Calculated properties

Co7Ge2 (space group C2/m) by DFT-r2SCAN → bulk modulus B 183 GPa
NaWN2 (space group P6_3/mmc) by DFT-r2SCAN → ρ_calc 8.79 g cm⁻³, ΔE vs. competing phases 59 meV/atom, density of states at the Fermi energy 0.37 per eV per atom
Mn6SiO8 (space group I-4) by r2SCAN+U → bulk modulus B 36 GPa
hexagonal-diamond Ge (space group P6_3/mmc) by HSEsol → calculated band gap E_g 0.39 eV
MnNBr (space group Pmmn) by r2SCAN+rVV10 (remark: the magnetic order is undecided) → net spin moment 1.00 Bohr magnetons per atom
Ti3Si (space group P4_2/n) by DFT-r2SCAN → relative excess of the density of states just below the Fermi level over that just above -5 %, electronic density of states N(E) just above or just below E_F, whichever is smaller 0.77 per eV per atom
YCo2Cu2Al (space group Cmmm), double counting: fixed, bands: pbesol, kelvin: 600 by PBEsol+DMFT at 600 K with a fixed double counting, paramagnetic → E_g (DMFT, paramagnetic) 0.0 eV, DMFT quasiparticle mass enhancement m*/m_b 1.73, DMFT Sommerfeld coefficient per mole of formula units 31.8 mJ/(mol K²), largest persistent on-site moment along one axis in the paramagnetic DMFT solution 0.49 μ_B, maximum DMFT instantaneous local moment √⟨m_z²⟩ 1.47 μ_B
Ni3Mo2N4 (space group P2/m) by DFT-r2SCAN → ρ_calc 8.09 g cm⁻³, ΔE vs. competing phases 31 meV/atom, cohesive energy per atom 5.19 eV atom⁻¹, density of states at the Fermi energy 0.25 per eV per atom
NaAgSiF6 (space group P321) by DFT-r2SCAN → E_form -2.88 eV atom⁻¹
ordered Ti3Cr3Ge1.5Si0.5Sb (space group P2_1/m) by DFT-r2SCAN → calculated band gap E_g 0.00 eV
ordered Ba1.5Sr0.5CuSe2 (space group P2_1/m) by DFT-r2SCAN → net spin moment 0.00 Bohr magnetons per atom
Sc3Zr3Si2P4S24Cl (space group P1) by DFT-HSE06 → calculated band gap E_g 2.51 eV
ScVO3 (space group Pnma) by r2SCANh → calculated smallest direct band-gap energy E_g,dir 1.95 eV, ρ_calc 4.67 g cm⁻³, ΔE vs. competing phases 36 meV/atom
Sc2S3 (space group R-3c) by DFT-r2SCAN → V/N 21.2 Å³/atom
CuRuO4 (space group P2/c) by r2SCAN+rVV10 → calculated band gap E_g 0.00 eV
LiCuFeAlO4 (space group P3m1) by r2SCAN+U (remark: the magnetic order is undecided) → net spin moment 0.62 Bohr magnetons per atom